First-principles data

[rev-vdW-DF2//r²SCAN+rVV10] amorphous HfO2 with 6.7 OH/nm², reaction O-H* + Si3H8 → O-SiH2(SiH3)* + SiH4, 1.19 nm² periodic slab model (remark: r2SCAN+rVV10 missed its lab check on barriers; one patch of a glass that a learned potential made): E_a from the adsorbed state = 1.14 eV, apparent activation energy relative to the separated reactants = 0.49 eV
[ωB97M-V//r²SCAN+rVV10] amorphous SiO2 with a methylated surface, used as a model of SiOCH, having 2.8 Si-CH3 and 1.4 OH per square nanometer, reaction O-H* + Ir(MeCp)(chd) → O-Ir(MeCp)(chd·H)* (Ir(MeCp)(chd) = (1,3-cyclohexadiene)(methylcyclopentadienyl)iridium), 1.45 nm² periodic slab model (remark: r2SCAN+rVV10 missed its lab check on barriers; one patch of a glass that a learned potential made; the slab may have a lower form): E_a from the adsorbed state = 1.50 eV, apparent activation energy relative to the separated reactants = 0.62 eV
[rev-vdW-DF2//r²SCAN+rVV10] (2×1)-reconstructed Si(100) with each dimer capped by one OH and one H (OH groups all on the same side of the row), reaction Si-H* + Ru(dmbd)(CO)3 → Si-Ru(CO)3(dmbd·H)* (Ru(dmbd)(CO)3 = tricarbonyl(2,3-dimethylbutadiene)ruthenium), 1.18 nm² periodic slab model (remark: r2SCAN+rVV10 missed its lab check on barriers; the saddle may be that of another motion): E_a from the adsorbed state = 1.42 eV, apparent activation energy relative to the separated reactants = 0.79 eV
[rev-vdW-DF2//r²SCAN+rVV10] clean (100)-oriented TiN surface, reaction C4H12NSi* → CH3* + C3H9NSi* at a full inhibitor layer of bis(dimethylamino)dimethylsilane (bound by SiMe2(NMe2)2 → SiC4H12N* + C2H6N*; 1.1 per nm²), 1.78 nm² periodic slab model (remark: r2SCAN+rVV10 missed its lab check on layers' densities and losses): energy barrier to reaction = 1.73 eV